Crystal  Symmetry  Theory  Wire-grid extinction ratio at 365 nm [dB]  Wire-grid transmittance at 365 nm [%]
Hf3CS3  P21/m  Meep, on r2SCAN  18.3  67
V$_5$Cr  Cmmm  Meep, on r2SCAN  44.6  62
YCo$_3$Ni$_2$  P6/mmm  Meep, on r2SCAN  25.2  68
LaCoGe  P4/nmm  Meep, on r2SCAN  24.8  66
Mg$_2$Ni$_5$B$_4$  C2/m  Meep, on r2SCAN  21.7  64
Pd$_4$SnSb$_3$  Imm2  Meep, on r2SCAN  21.7  64
stannite-type Cu$_2$HgSnSe$_4$  -  Meep, on r2SCAN  18.1  71
V3Al2B2  Cmmm  Meep, on r2SCAN  30.2  65
ScNb$_4$C$_4$  C2/m  Meep, on r2SCAN  34.0  64
Fe$_{11}$O$_{12}$  P$\bar{1}$  Meep, on r2SCAN+U with the gap of HSE06  3.8  88
Bi6ZrO12  R-3  Meep, on r2SCAN  2.6  92
YCr2SbO8  P21  Meep, on r2SCAN+U with the gap of HSE06  4.2  88